Within MS0, AuNiF$_6$ (P$\bar{3}$, no. 147) is found to have an electronic DOS in a window of about ±0.4 eV centered on the Fermi energy of 0.237 states/eV per atom, a spin polarisation of the electronic states near the Fermi level of -15.69 % and a maximum spin magnetic moment on a single atom of 1.567 Bohr magnetons.